Calculated properties

Formula & Symmetry & System & Theory & Remark & min. optical phonon freq. at Γ (imag. as negative) [1/cm] \\
\hline
Y4Ag3Zn & P4/mmm & - & PET-MAD-S 1.6 (machine-learned potential) & - & 50.68 \\
CuAgSi₄Sb₆ & No. 8 & - & SevenNet-0 (machine-learned potential) & - & 39.41 \\
Al & No. 206 & - & PET-MAD-S 1.6 (machine-learned potential) & - & -119.6 \\
XeF2 & I4/mmm & at 4 GPa & HSE06+D3 & - & 161.0 \\
Pt4Cu3AgPb8 & P-3m1 & - & MACE-MPA-0 (machine-learned potential) & - & 32.02 \\
intermetallic Y₃Mn₂In₃ & No. 189 & - & HSE06 hybrid DFT & doubtful & 69.33 \\
lithium lutetium nickel germanide (LiLuNiGe) & No. 216 & - & MACE-MPA-0 (machine-learned potential) & - & 159.1 \\
Ge3Si3C8 & R3m & - & MACE-MPA-0 (machine-learned potential) & - & 79.42 \\
C₁₀H₄N₄S₄ & No. 14 & - & rVV10 & - & 40.48 \\
scandium gold telluride (ScAuTe₂) & No. 166 & - & MACE-MPA-0 (machine-learned potential) & - & -28.74 \\
ordered Zr₀.₅Ti₀.₅SnSe & No. 99 & - & SOGGA & - & 74.90 \\
potassium niobium sulfide (KNbS₂) & No. 187 & - & vdW-DF-C09 & - & 123.3 \\
intermetallic Zr₅Zn₂Al & No. 139 & - & HSE06 hybrid DFT & - & 106.4 \\
Cd2Al3GaSe8 & C2 & - & PET-MAD-S 1.6 (machine-learned potential) & - & 42.84 \\
ordered Hg₂SnS₁.₅Te₁.₅ & No. 156 & - & PET-MAD-S 1.6 (machine-learned potential) & - & -88.58 \\
intermetallic Fe₄PtPdNi₂ & No. 65 & - & MACE-MPA-0 (machine-learned potential) & - & 105.2 \\